{"compound": "tetragonal SrTaIr", "space_group": "P4/nmm", "system": "(100) facet, 6.8 Å film", "method": "PBEsol", "density of states N(E) averaged over approximately EF ± 0.2 eV [states/eV per atom]": 1.386}
{"compound": "Ti4TaRu3Cu2", "space_group": "Cm", "system": "neutral Cu vacancy (14-fold site), 30-atom cell, from the pure elements", "method": "HSE06", "remark": "doubtful: it includes the strain energy of another functional's geometry", "ΔEf [eV]": 1.02}
{"compound": "monoclinic Sc₂NiCu₆", "space_group": "C2/m", "system": "(100) facet, 10.9 Å film", "method": "v2-sregTM", "density of states N(E) averaged over approximately EF ± 0.2 eV [states/eV per atom]": 0.508}
{"compound": "triclinic AuCuSn₂", "space_group": "P1", "system": "neutral Cu self-interstitial (Cuᵢ), 24-atom cell, from the pure elements", "method": "r2SCAN+D3(BJ)", "remark": "doubtful: it includes the strain energy of another functional's geometry", "ΔEf [eV]": 0.19}
{"compound": "scheelite-type praseodymium(III) arsenate", "system": "(001) facet, 5.7 Å film", "method": "r2SCAN", "remark": "doubtful: the cell isn't fully relaxed", "surface energy per unit area [J/m²]": 0.68}
{"compound": "AlBAs2", "space_group": "R3m", "system": "(11-20) surface, 3.7 Å film", "method": "HSE06", "calculated Eg (direct) [eV]": 1.841}
{"compound": "trigonal HfNiAuAl", "space_group": "P3̄m1", "method": "HSE06", "density of states N(E) averaged over approximately EF ± 0.4 eV [states/eV per atom]": 0.327}
{"compound": "TiNbWAl", "space_group": "F-43m", "system": "(110) surface, 9.0 Å film", "method": "r2SCAN", "surface energy per unit area [J/m²]": 2.31}
{"compound": "orthorhombic SrZnGa", "space_group": "Imm2", "method": "r2SCAN", "lattice parameter along the a axis [Å]": 4.628, "cell length b [Å]": 7.665, "lattice parameter c [Å]": 7.957, "mass density [g/cm^3]": 5.241, "average nearest-neighbor distance [Å]": 2.851, "min. internuclear distance [Å]": 2.670}
{"compound": "tetragonal MgPtIn", "space_group": "I4mm", "system": "(110) facet, 14.7 Å film", "method": "mBEEF", "remark": "doubtful: it includes the strain energy of another functional's geometry", "surface energy per unit area [J/m²]": 0.74}
{"compound": "orthorhombic Ca₃InN₃", "space_group": "Cmcm", "system": "(001) facet, 10.0 Å film", "method": "HSE06", "IP [eV]": 3.98}
{"compound": "rhombohedral Al₇P₅As₂", "space_group": "R3m", "method": "LDA", "calculated maximum gap around the Fermi energy [eV]": 1.198, "calculated E_LUMO − E_HOMO [eV]": 1.198}